{"compound": "Al4BPAs4", "space_group": "Imm2", "system": "on the lattice of Ga4BPAs4", "method": "GW (G0W0 from r2SCAN)", "computed smallest valence-to-conduction band gap at the same k-point [eV]": 1.498}
{"compound": "KAlTe2", "space_group": "P42/m", "system": "-3% biaxial strain in the (001) plane", "method": "WC", "computed smallest valence-to-conduction band gap at the same k-point [eV]": 2.373}
{"compound": "PbCdF4", "space_group": "P4/mmm", "system": "at 15 GPa", "method": "M06-HF", "computed smallest valence-to-conduction band gap at the same k-point [eV]": 12.15}
{"compound": "InGa2AlAs4", "space_group": "P-42m", "method": "hybrid DFT (HSE06)", "computed smallest valence-to-conduction band gap at the same k-point [eV]": 1.362, "C44 [GPa]": 53.21, "Poisson's ratio (Voigt–Reuss–Hill average)": 0.269, "H_V (empirical estimate) [GPa]": 6.273, "longitudinal acoustic velocity (polycrystalline average) [km/s]": 5.122, "transverse acoustic velocity v_T in polycrystalline form [km/s]": 2.881}
{"compound": "RbLiGeF₆", "space_group": "P312", "method": "hybrid DFT (HSE06)", "computed smallest valence-to-conduction band gap at the same k-point [eV]": 8.708}
{"compound": "La3Y2AlO9", "space_group": "P3m1", "system": "on the lattice of La3Y2ScO9", "method": "M11", "computed smallest valence-to-conduction band gap at the same k-point [eV]": 9.572}
{"compound": "CaK₂I₄", "space_group": "C2/m", "system": "at the lattice parameters of CaTl₂I₄", "method": "GW (G0W0 from r2SCAN)", "computed smallest valence-to-conduction band gap at the same k-point [eV]": 6.252}
{"compound": "CdHgZn2S4", "space_group": "Pm", "system": "on the lattice of CdHgZn2Se4", "method": "hybrid DFT (HSE06)", "computed smallest valence-to-conduction band gap at the same k-point [eV]": 1.561}
{"compound": "Ag₂MgSiS₄", "space_group": "Pmn2₁", "method": "hybrid DFT (HSE06)", "computed smallest valence-to-conduction band gap at the same k-point [eV]": 2.843}
{"compound": "ZnGeO₃ (zinc metagermanate)", "space_group": "R3̄c", "method": "hybrid DFT (HSE06)", "computed smallest valence-to-conduction band gap at the same k-point [eV]": 3.833, "directionally averaged hole effective mass (harmonic mean) [m0]": 2.832}
{"compound": "V2Se5", "space_group": "Pmmn", "method": "HISS", "computed smallest valence-to-conduction band gap at the same k-point [eV]": 1.538, "directionally averaged hole effective mass (harmonic mean) [m0]": 0.696}
{"compound": "Pb₃SnHgTe₅", "space_group": "R3m", "method": "GW (G0W0 from r2SCAN)", "computed smallest valence-to-conduction band gap at the same k-point [eV]": 0.677}
{"compound": "YbTaO4", "space_group": "I41/amd", "method": "mBJ", "remark": "4f levels left out", "computed smallest valence-to-conduction band gap at the same k-point [eV]": 6.086}
{"compound": "C₂H₂N₂O", "space_group": "Pnma", "system": "under 1 GPa", "method": "GW (G0W0 from HSE06)", "computed smallest valence-to-conduction band gap at the same k-point [eV]": 7.765}
{"compound": "CS₁₄", "space_group": "R3̄m", "method": "HSE06+D3", "computed smallest valence-to-conduction band gap at the same k-point [eV]": 3.775, "directionally averaged hole effective mass (harmonic mean) [m0]": 2.889, "median optical transition energy [eV]": 8.357}
{"compound": "MgBe₃S₃Se", "space_group": "Pmm2", "method": "B3PW91", "computed smallest valence-to-conduction band gap at the same k-point [eV]": 4.235}
{"compound": "ordered Al₀.₆₂₅Ga₀.₃₇₅N", "space_group": "C222", "method": "DFT-LDA", "computed smallest valence-to-conduction band gap at the same k-point [eV]": 2.307}
{"compound": "Hf2ZrGeO8", "space_group": "Cmmm", "method": "GW (G0W0 from r2SCAN)", "computed smallest valence-to-conduction band gap at the same k-point [eV]": 4.326}
{"compound": "K3AuSn4", "space_group": "Pmmn", "method": "hybrid DFT (HSE06)", "computed smallest valence-to-conduction band gap at the same k-point [eV]": 1.072}
{"compound": "Mg₂Pb₂Zn₃S₇", "space_group": "Cm", "method": "hybrid DFT (HSE06)", "computed smallest valence-to-conduction band gap at the same k-point [eV]": 2.488}
{"compound": "ordered Hf₀.₂₅Zr₀.₂₅Ti₀.₅SSe", "space_group": "C2/m", "system": "under 1 GPa", "method": "HISS", "computed smallest valence-to-conduction band gap at the same k-point [eV]": 0.750}
{"compound": "C₁₃H₁₂N₂O₂", "space_group": "P1̄", "system": "(001) biaxial strain, ε = +2.4%", "method": "rVV10", "computed smallest valence-to-conduction band gap at the same k-point [eV]": 2.226}
{"compound": "ordered Hf₀.₅Zr₀.₅SnS₄", "space_group": "C2/m", "system": "(001) biaxial strain, ε = -2.4%", "method": "HSE06@PBE", "computed smallest valence-to-conduction band gap at the same k-point [eV]": 1.103}
{"compound": "C₁₈H₁₄O₂Se₂", "space_group": "P1̄", "system": "(010) biaxial strain, ε = -1.5%", "method": "evGW0@r2SCAN", "computed smallest valence-to-conduction band gap at the same k-point [eV]": 2.384}